We ran r2SCAN+D3(BJ) on the In5NP3As(010) surface (Imm2, #44) (4.1 Å thick film) and found that its calculated direct band gap is 0.733 eV.
We ran PBE on NiLaBN (P4/nmm, #129) and found that its N(E) within ~0.2 eV of E_F is 0.450 states/eV per atom.
When a neutral O vacancy defect (next to 2 Ti) in MnTi2Ca2O8 (C2/m, #12) (calculated in a cell of 26 atoms) is calculated with r2SCAN, the total magnetic moment per cell is 8 Bohr magnetons and the max. atomic spin moment m_s is 3.700 Bohr magnetons.
When a sheet of ordered SnS1.5Se0.5 (Cm, #8) (2-layer stack) is calculated with MS2 (remark: doubtful), the IP is 6.3 eV.
We ran WC on L12 MnPt3 and found that its N(E) within ~0.2 eV of E_F is 0.831 states/eV per atom, its average Fermi velocity is 4.027 10⁵ m/s, its near-E_F spin polarization is 24.71 % and its max. atomic spin moment m_s is 3.804 Bohr magnetons. In experiments on it, the ordered moment is 3.6 μB (for Mn).
When the VNb3C2(11-20) surface (P3m1, #156) (6.2 Å thick film) is calculated with PET-OMAD-S (machine-learned potential), the surface energy γ is 3.1 J/m².
We ran PBE on AlB2N3 (I-4m2) (remark: doubtful) and found that its CBM effective mass is 0.43 mₑ.
When a sheet of Sb2SSeTe (R3m) (1 layer) is calculated with r2SCAN+D3(BJ) (remark: doubtful), the IP is 6.0 eV.
When NbTaO3 (Cm, #8) is calculated with PBEsol, the mean interatomic distance between niobium and its 6 nearest neighbouring atoms is 2.148 Å.
We ran PBEsol on AlGa2N3 (Pm, #6) and found that its formation energy is -0.9 eV/atom.
We ran PBE on the (100) surface of TiMoSi2 (Pmn21) (7.9 Å film) and found that its N(E) within ~0.2 eV of E_F is 0.716 states/eV per atom.
We ran PBE on GaInSc2O6 (R3, #146) and found that its formation energy is -2.6 eV/atom.
When a sheet of ordered AlTe0.5Se0.5 (R3m, #160) (1 ML) is calculated with PBE+D3(BJ) (remark: doubtful), the conduction band minimum below the vacuum level is 3.6 eV.
When Zr replacing Th in SnPdTh (F-43m, #216) (1-in-8 replacement) is calculated with PBE0, the calculated width of the largest electronic gap close to E_F is 1.208 eV and the calculated E_LUMO − E_HOMO is 1.208 eV.
We ran PBEsol on the (11-20) surface of Ni2AsBi (P-6m2) (3.8 Å film) and found that its average nearest-neighbor distance ⟨d_NN⟩ is 2.362 Å, its slab thickness between the outermost nuclei is 2.858 Å and its shortest interatomic distance is 2.295 Å.
We ran WC on HfZrTiN3 (I4mm) (remark: doubtful: it includes the strain energy of another functional's geometry) and found that its formation energy is -2.1 eV/atom.
When a neutral Y vacancy defect (site 2 of 2) in Y3LaP4 (I4/mmm, #139) (calculated in a cell of 32 atoms) is calculated with vdW-DF-C09, the N(E) within ~0.4 eV of E_F is 0.337 states/eV per atom.
We ran r2SCAN on ScTaPt2Ga2 (Pmc21) and found that its N(E) within ~0.4 eV of E_F is 0.593 states/eV per atom.
When Rb2N2O3SeS2 (Pm, #6) is calculated with AM05, the cell volume per atom is 24 Å^3/atom.
When a neutral P vacancy defect (next to 1 Al and 3 Ga) in InAl2Ga3N3P3 (P31m, #157) (calculated in a cell of 36 atoms) is calculated with LDA, the calculated E_LUMO − E_HOMO is 0.000 eV.
We ran LDA on ZnSnAs2 (P3m1) (remark: without LO-TO splitting) and found that its highest optical phonon frequency at Γ is 258 1/cm.
When Zr4CaBa3O12 (P-42m, #111) is calculated with r2SCAN, the cell volume per atom is 14 Å^3/atom.
We ran HSE06@PBE on wurtzite-derived ZnSiN2 and found that its calculated direct band gap is 5.197 eV.
We ran LDA on a neutral N interstitial in β-Ge3N4 (P63/m) (28-atom cell) and found that its total magnetic moment per cell is 1 Bohr magnetons and its max. atomic spin moment m_s is 0.489 Bohr magnetons.
We ran PET-OMat-S (machine-learned potential) on a neutral Ga antisite on the Al site in AlGaIn2O6 (R3, #146) (vs. pure elements, 40 atoms/cell) and found that its E_form is 2.9 eV.
When the theta-TaN(11-20) surface (P-6m2, #187) (8.8 Å thick film) is calculated with PBEsol, the average nearest-neighbor distance ⟨d_NN⟩ is 2.145 Å, the slab thickness between the outermost nuclei is 7.142 Å and the shortest interatomic distance is 2.050 Å.
When a sheet of NdLaTe6 (Amm2) (1 layer) is calculated with PBE+D3(BJ) (remark: doubtful), the N(E) within ~0.2 eV of E_F is 0.415 states/eV per atom and the near-E_F spin polarization is 41.70 %.
We ran PBE on a sheet of C (at an in-plane biaxial strain of +1.5%) (remark: doubtful) and found that its vacuum work function is 4.4 eV.
When N replacing O (next to 3 Mg and 2 Zn) in ordered Mg0.5Zn0.5O (P-6m2, #187) (1-in-16 replacement) is calculated with SevenNet-l3i5 (machine-learned potential), the substitution energy E_sub is 4.9 eV.
We ran vdW-DF2 on the (100) surface of LaCo2B2 (I4/mmm) (7.1 Å film) (remark: doubtful: it includes the strain energy of another functional's geometry) and found that its surface energy γ is 2.0 J/m².
When a neutral Ge vacancy in diamond-cubic Ge (Fd-3m) (32-atom cell, from the pure elements) is calculated with PBE (remark: doubtful), the E_form is 2.6 eV. When Ge (Fd-3m) is measured, the vacancy formation energy is 192.9 kJ/mol.
We ran PBE on the Pb3S2Se(100) surface (Imm2, #44) (4.3 Å thick film) and found that its conduction band minimum below the vacuum level is 3.2 eV.